slab model of the orthorhombic Pca21 HfO2 (010) surface (free-standing, 6 cation layers), bare slab, in-plane cell relaxed, areas taken before relaxation, polar axis [001] / r²SCAN+rVV10 (remark: not checked against measurements; the k-mesh can miss a band edge) / mean IE of the two faces: 7.49 eV / EA (average of both surfaces): 3.20 eV / calculated band gap (counting any surface states): 4.30 eV